1. Ni2Al5 (I4/mmm, No. 139), Al-site Zn (4-fold site), doped with 20% zinc: PBEsol density of states within about 0.4 eV of the Fermi level 0.377 states/eV per atom
2. Nb2CN (Imma), neutral C vacancy (site 2 of 2), 32-atom cell: r2SCAN density of states within about 0.4 eV of the Fermi level 0.339 states/eV per atom
3. C15 CaAl2: PBEsol density of states within about 0.4 eV of the Fermi level 0.523 states/eV per atom
4. Hf3ZrCN3 (Pmm2, No. 25), neutral Zr vacancy, 32-atom host supercell: r2SCAN density of states within about 0.4 eV of the Fermi level 0.211 states/eV per atom